With r²SCAN, we obtain for Nb$_{3}$Te$_{4}$ [P6$_{3}$/m, hexagonal] a D$_{calc}$ of 7.07 g cm⁻³, an energy above the lowest-energy combination of other phases of -43 meV/atom, an E$_{coh}$ of 4.60 eV atom⁻¹ and a density of states at the Fermi level of 0.47 per eV per atom.

With r²SCAN+rVV10, we obtain for titanium(IV) carbonate [P2$_{1}$/c, monoclinic] a D$_{calc}$ of 2.87 g cm⁻³, an energy above the lowest-energy combination of other phases of 41 meV/atom and an E$_{coh}$ of 6.17 eV atom⁻¹.

Calculations on Ca$_{2}$GaNi [R3m, rhombohedral] with r²SCAN yield a D$_{calc}$ of 3.17 g cm⁻³, an energy above the lowest-energy combination of other phases of 35 meV/atom, an E$_{coh}$ of 3.25 eV atom⁻¹ and a density of states at the Fermi level of 0.79 per eV per atom.

Calculations on covellite copper(II) sulfide [P6$_{3}$/mmc, hexagonal] with r²SCAN yield a D$_{calc}$ of 4.74 g cm⁻³, an energy above the lowest-energy combination of other phases of 8 meV/atom, an E$_{coh}$ of 3.70 eV atom⁻¹ and a density of states at the Fermi level of 0.28 per eV per atom. In experiments on it, the density is 4.64 g/cm³ (hexagonal) and the cohesive energy is 670.2 kJ/mol, or 3.473 eV per atom (standard enthalpy of atomisation at 298 K).

Calculations on Bi$_{2}$MgRh [P$\bar{3}$m1, trigonal] with r²SCAN yield a D$_{calc}$ of 9.45 g cm⁻³, an energy above the lowest-energy combination of other phases of 11 meV/atom, an E$_{coh}$ of 3.21 eV atom⁻¹ and a density of states at the Fermi level of 0.39 per eV per atom.

Calculations on ditantalum nitride [P$\bar{3}$m1, trigonal] with r²SCAN yield a D$_{calc}$ of 15.60 g cm⁻³, an energy above the lowest-energy combination of other phases of 121 meV/atom, an E$_{coh}$ of 7.77 eV atom⁻¹ and a density of states at the Fermi level of 0.38 per eV per atom. Measurements on Ta2N (P63/mmc) find a cohesive energy of 7.98 eV per atom (atomization enthalpy at 298 K, thermochemical cycle). Measurements on Ta2N (hexagonal) find a density of 15.8 g/cm³.

Calculations on BZr$_{2}$ [P4$_{2}$/mnm, tetragonal] with r²SCAN yield a D$_{calc}$ of 5.64 g cm⁻³, an E$_{coh}$ of 6.16 eV atom⁻¹ and a density of states at the Fermi level of 0.922 per eV per atom.

Calculations on NaCl-type silver fluoride with r²SCAN+rVV10 yield a D$_{calc}$ of 7.22 g cm⁻³, an energy above the lowest-energy combination of other phases of 29 meV/atom, an E$_{coh}$ of 3.15 eV atom⁻¹ and a density of states at the Fermi level of 0.09 per eV per atom. In experiments on it, the density is 7.076 g/cm³ (rock salt (B1)) and the cohesive energy is 571 kJ/mol (heats of formation).

Calculations on Hf$_{2}$N$_{4}$Zr [Cmcm, orthorhombic] with r²SCAN yield a D$_{calc}$ of 9.99 g cm⁻³, an energy above the lowest-energy combination of other phases of -5 meV/atom and an E$_{coh}$ of 7.22 eV atom⁻¹.

Calculations on Fe$_{2}$Zn [Cmcm, orthorhombic] with r²SCAN yield a D$_{calc}$ of 7.96 g cm⁻³, an energy above the lowest-energy combination of other phases of 51 meV/atom, an E$_{coh}$ of 3.56 eV atom⁻¹ and a density of states at the Fermi level of 0.51 per eV per atom.

Calculations on InRu$_{4}$Zr$_{3}$ [R$\bar{3}$m, rhombohedral] with r²SCAN yield a D$_{calc}$ of 9.68 g cm⁻³, an energy above the lowest-energy combination of other phases of -47 meV/atom, an E$_{coh}$ of 6.21 eV atom⁻¹ and a density of states at the Fermi level of 0.45 per eV per atom.

With r²SCAN, we obtain for In$_{16}$O$_{40}$Pb$_{7}$Ti [Fmm2, orthorhombic] a D$_{calc}$ of 6.99 g cm⁻³, an energy above the lowest-energy combination of other phases of 48 meV/atom and an E$_{coh}$ of 4.31 eV atom⁻¹.